Computed values

Calculations on Eu2GdOsO6 (space group #148) with r2SCAN yield a net spin moment of 1.8 μB/atom.

With r2SCAN, we obtain for Co3Ni (space group #166) a net spin moment of 1.6 μB/atom.

Calculations on LiSeBr4 (space group P-1) with r²SCAN+rVV10 yield a net spin moment of 0.0 μB/atom.

With r2SCAN, we obtain for Sr2CaNpN4 (space group Fmm2) a net spin moment of 0.0 μB/atom.